First-principles data

r2SCAN on HSE06 geometries gives hafnium-site lanthanum paired with hafnium-site indium (La_Hf–In_Hf) in monoclinic HfO2 (space group P2_1/c) (charge -1, spin 1/2, about C1 symmetry, nucleus: O with 1 O at 2.12 Å and 3 Hf at 2.16 to 2.18 Å, with the most spin) (remark: this charge is never the stable one) a quadrupole coupling eQVzz/h of ¹⁷O of -6.74 MHz and a net spin on the atom (in its Voronoi cell) of 0.466 electrons.